[binary-encounter-Bethe (BEB) theory on G0W0 levels//ωB97X-D3(BJ)] gaseous BMe2(tBu), name: (tert-butyl)dimethylborane (remark: not checked against measurements): total cross section for ionization by electron impact at 100 eV = 19.8 Å², total cross section for ionization by electron impact at 200 eV = 15.5 Å², total cross section for ionization by electron impact at 500 eV = 8.93 Å², total cross section for ionization by electron impact at 1000 eV = 5.38 Å²
[binary-encounter-Bethe (BEB) theory on G0W0 levels//ωB97X-D3(BJ)] gaseous GaF2, name: gallium difluoride (remark: not checked against measurements): total cross section for ionization by electron impact at 100 eV = 5.43 Å², total cross section for ionization by electron impact at 200 eV = 5.03 Å², total cross section for ionization by electron impact at 500 eV = 3.47 Å², total cross section for ionization by electron impact at 1000 eV = 2.28 Å²
[binary-encounter-Bethe (BEB) theory on G0W0 levels//ωB97X-D3(BJ)] gaseous CoBr2, name: cobalt dibromide (remark: not checked against measurements): total cross section for ionization by electron impact at 100 eV = 10.9 Å², total cross section for ionization by electron impact at 200 eV = 8.74 Å², total cross section for ionization by electron impact at 500 eV = 5.29 Å², total cross section for ionization by electron impact at 1000 eV = 3.27 Å²
[binary-encounter-Bethe (BEB) theory on G0W0 levels//ωB97X-D3(BJ)] gaseous Ga(NCO), name: (isocyanato)gallium (remark: not checked against measurements): total cross section for ionization by electron impact at 100 eV = 7.99 Å², total cross section for ionization by electron impact at 200 eV = 6.77 Å², total cross section for ionization by electron impact at 500 eV = 4.33 Å², total cross section for ionization by electron impact at 1000 eV = 2.76 Å²
[binary-encounter-Bethe (BEB) theory on G0W0 levels//ωB97X-D3(BJ)] gaseous RhCl4, name: rhodium tetrachloride (remark: not checked against measurements): total cross section for ionization by electron impact at 100 eV = 18.1 Å², total cross section for ionization by electron impact at 200 eV = 14.3 Å², total cross section for ionization by electron impact at 500 eV = 8.36 Å², total cross section for ionization by electron impact at 1000 eV = 5.05 Å²
[binary-encounter-Bethe (BEB) theory on G0W0 levels//ωB97X-D3(BJ)] gaseous BEt3, name: triethylborane (remark: not checked against measurements): total cross section for ionization by electron impact at 100 eV = 19.9 Å², total cross section for ionization by electron impact at 200 eV = 15.5 Å², total cross section for ionization by electron impact at 500 eV = 8.96 Å², total cross section for ionization by electron impact at 1000 eV = 5.40 Å²
[binary-encounter-Bethe (BEB) theory on G0W0 levels//ωB97X-D3(BJ)] gaseous BH(iPr)2, name: diisopropylborane (remark: not checked against measurements): total cross section for ionization by electron impact at 100 eV = 19.7 Å², total cross section for ionization by electron impact at 200 eV = 15.4 Å², total cross section for ionization by electron impact at 500 eV = 8.89 Å², total cross section for ionization by electron impact at 1000 eV = 5.36 Å²
[binary-encounter-Bethe (BEB) theory on G0W0 levels//ωB97X-D3(BJ)] gaseous SbCl2(OiPr), name: dichloro(isopropoxo)antimony (remark: not checked against measurements): total cross section for ionization by electron impact at 100 eV = 20.6 Å², total cross section for ionization by electron impact at 200 eV = 16.1 Å², total cross section for ionization by electron impact at 500 eV = 9.30 Å², total cross section for ionization by electron impact at 1000 eV = 5.60 Å²
[binary-encounter-Bethe (BEB) theory on G0W0 levels//ωB97X-D3(BJ)] gaseous SiHFClBr, name: bromochlorofluorosilane (remark: not checked against measurements): total cross section for ionization by electron impact at 100 eV = 10.8 Å², total cross section for ionization by electron impact at 200 eV = 8.50 Å², total cross section for ionization by electron impact at 500 eV = 4.97 Å², total cross section for ionization by electron impact at 1000 eV = 3.01 Å²
[binary-encounter-Bethe (BEB) theory on G0W0 levels//ωB97X-D3(BJ)] gaseous WEtCl5, name: pentachloro(ethyl)tungsten (remark: not checked against measurements): total cross section for ionization by electron impact at 100 eV = 27.3 Å², total cross section for ionization by electron impact at 200 eV = 21.1 Å², total cross section for ionization by electron impact at 500 eV = 12.1 Å², total cross section for ionization by electron impact at 1000 eV = 7.27 Å²
[binary-encounter-Bethe (BEB) theory on Hartree-Fock orbitals with an ωB97M-V threshold] gaseous FeOF, name: fluorooxoiron (remark: not checked against measurements; its ionization threshold is unsure; a ground state's spin is unsure): total cross section for ionization by electron impact at 100 eV = 5.62 Å²
[binary-encounter-Bethe (BEB) theory on G0W0 levels//ωB97X-D3(BJ)] gaseous c-C5F8, name: octafluorocyclopentene (remark: not checked against measurements): total cross section for ionization by electron impact at 100 eV = 16.2 Å², total cross section for ionization by electron impact at 200 eV = 15.0 Å², total cross section for ionization by electron impact at 500 eV = 9.97 Å², total cross section for ionization by electron impact at 1000 eV = 6.37 Å²
[binary-encounter-Bethe (BEB) theory on G0W0 levels//ωB97X-D3(BJ)] gaseous NHtBu, name: tert-butylaminyl radical (remark: not checked against measurements): total cross section for ionization by electron impact at 100 eV = 13.5 Å², total cross section for ionization by electron impact at 200 eV = 10.7 Å², total cross section for ionization by electron impact at 500 eV = 6.26 Å², total cross section for ionization by electron impact at 1000 eV = 3.79 Å²
[binary-encounter-Bethe (BEB) theory on G0W0 levels//ωB97X-D3(BJ)] gaseous TiCl3(OSiMe3), name: trichloro(trimethylsiloxo)titanium (remark: not checked against measurements): total cross section for ionization by electron impact at 100 eV = 26.6 Å², total cross section for ionization by electron impact at 200 eV = 20.9 Å², total cross section for ionization by electron impact at 500 eV = 12.2 Å², total cross section for ionization by electron impact at 1000 eV = 7.34 Å²
[binary-encounter-Bethe (BEB) theory on G0W0 levels//ωB97X-D3(BJ)] gaseous EtOH, name: ethanol (remark: not checked against measurements): total cross section for ionization by electron impact at 100 eV = 7.80 Å², total cross section for ionization by electron impact at 200 eV = 6.35 Å², total cross section for ionization by electron impact at 500 eV = 3.80 Å², total cross section for ionization by electron impact at 1000 eV = 2.32 Å²
[binary-encounter-Bethe (BEB) theory on G0W0 levels//ωB97X-D3(BJ)] gaseous Nb(iPr)F4, name: tetrafluoro(isopropyl)niobium (remark: not checked against measurements): total cross section for ionization by electron impact at 100 eV = 16.9 Å², total cross section for ionization by electron impact at 200 eV = 14.6 Å², total cross section for ionization by electron impact at 500 eV = 9.17 Å², total cross section for ionization by electron impact at 1000 eV = 5.72 Å²